hexagonal InN (indium nitride) (space group P-6m2)
functional: LAK
theoretical bandgap energy: 0.00 eV
measured: InN (P63mc): band gap = 0.7 eV (approximate)

monoclinic scandium indium nitride (Sc2InN3) (space group C2/m)
functional: LDA
theoretical bandgap energy: 0.91 eV

rhombohedral Pt-Pd compound Pt4Pd (space group R-3m), +1.6% (0001) biaxial strain
functional: WC
theoretical bandgap energy: 0.00 eV

orthorhombic Sn4Ge2HfSiO16 (space group Fmmm)
functional: PBE0@PBE
theoretical bandgap energy: 3.98 eV

monoclinic titanium cobalt nickel silicide (Ti2CoNiSi2) (space group P2_1/m)
functional: r2SCAN
theoretical bandgap energy: 0.00 eV

rock-salt NaCl (space group Fm-3m), on the lattice of AgCl
functional: revPBE
theoretical bandgap energy: 5.24 eV
measured: unstrained NaCl (Fm-3m): band gap = 9.0 eV (approximate, optical absorption)

hexagonal Ba3BPO3 (space group P6_3/mmc)
functional: HSE06
theoretical bandgap energy: 2.20 eV

orthorhombic potassium copper chromium sulfide (K4CuCrS4) (space group I222), +1% (001) biaxial strain
functional: PBEsol
theoretical bandgap energy: 0.00 eV

GeTe, sheet, +1% biaxial strain in its plane
functional: HSE06@PBE
theoretical bandgap energy: 1.27 eV

orthorhombic yttrium scandium nitride (YSc2N3) (space group Immm), uniaxial strain ∥ [100]: +0.5%
functional: AM05
theoretical bandgap energy: 0.00 eV

Pb2HfSnO6 (space group P4/mmm), at 5 GPa
functional: HSE06@PBE
theoretical bandgap energy: 3.63 eV

LiMnO2 (space group P-1), -4.5% biaxial strain in the (001) plane
functional: LDA+U
theoretical bandgap energy: 2.06 eV

rhombohedral sodium niobate (space group R3c), uniaxial [0001] strain of +1.5%, laterally clamped
functional: GLLB-SC
theoretical bandgap energy: 5.20 eV
measured: unstrained NaNbO3 (Pbcm): band gap = 3.48 eV

BaAl2ZrO6 (space group P4/mmm), at 10 GPa
functional: HSE06@PBE
theoretical bandgap energy: 3.64 eV

triclinic SnGeBi2Te5 (space group P1)
functional: SCAN
theoretical bandgap energy: 0.00 eV

LaAuTi2O6 (space group P4/mmm)
functional: PBEsol
theoretical bandgap energy: 0.91 eV